First-principles data

In substituting for Cd in CdHgZnTe3 (P3m1) (1 in 4) was studied in DFT-PBE, where its calculated electronic gap between occupied and empty levels equals 0.000 eV. Within DFT (LDA), an O_F center (next to 1 Co) in NaCoF4 (#65) (12.5% O doping) is found to have a calculated electronic gap between occupied and empty levels of 0.184 eV. Within vdW-DF-C09, a N_S center in Sn2SH2 (#12) (site fraction 1/6) is found to have a calculated electronic gap between occupied and empty levels of 0.000 eV. A Si_i^0 center in Ge3Si5 (#38) (+4.5% biaxial strain in the (001) plane, 32-atom supercell) was studied in DFT-PBEsol, where its calculated electronic gap between occupied and empty levels equals 0.000 eV.